Calculated properties

Q: What does HSE06 ΔSCF on r²SCAN geometries give for an O atom (neighbours Ga at 1.91 Å (which has 5 O), Ga at 1.91 Å (5 O), In at 2.08 Å (5 O); 2.5 Å from the defect) at interstitial H (charge -1; as H on metal; nearest metals Ga at 1.6 Å, In at 1.9 Å, Ga at 2.7 Å, Zn at 3.1 Å and Ga at 3.2 Å) in a-In–Ga–Zn–O with cation ratio In:Ga:Zn = 2:2:1 (remark: not checked against measurements; a learned potential made the glass; usually not the lowest form at this charge; without the cell's charged background, about 0.2 eV higher per unit of positive charge)?
A: The core-level O 1s binding-energy shift (relative to its element's mean in the defect-free film) is -0.65 eV.

Task: estimate the CCSD(T)//ωB97X-D3(BJ) result for the dissociative attachment process e + TaOCl → Cl⁻ + TaO in the gas phase (remark: not checked against measurements; a ground state's spin is unsure; lacks the spin-orbit correction).
Answer: thermochemical threshold energy at 0 K 0.82 eV